Simulation summary

According to revPBE, NbTiSiGe (space group Cm) has a density of states N(E) averaged over approximately E_F ± 0.2 eV of 0.459 states/eV per atom and an avg. Fermi velocity v_F of 4.876 10⁵ m/s.
According to GGA-PBEsol, a (0001) slab of 4H diamond (C) (4.1 Å slab, dangling bonds saturated with H) has an electron affinity of 1.08 eV.
At the PET-OMAD-S+D3(BJ) (machine-learned potential) level, a (112̄0) slab of In₂PSb (space group P3m1) (6.7 Å thick layer) shows a surface energy of 0.68 J m-2.
According to RPBE, the (100) surface of Ni2GeSi (space group Pmn21) (3.4 Å film) has a computed electronic band gap of 0.00 eV.